Formula; Space group; Method; Calculated band gap [eV]
Cd3InCr8AsSe3S12; Pm; HSE06; 1.34
ordered TiCu2In0.75Al0.25; Pm-3m; r2SCAN; 0.00
Fe3ScIr2O9; P63/mcm; HSE06; 1.76
ordered MgSiTe2.5S0.5; P2; r2SCAN+rVV10; 1.24
Cu7PtO6; C2/m; r2SCAN+U; 0.52
Ba3MoS6; P21/c; r2SCAN; 1.12
ZnBe2Se3; P42/mmc; r2SCAN+rVV10; 1.79
GeSi2H; P-1; HSE06; 1.71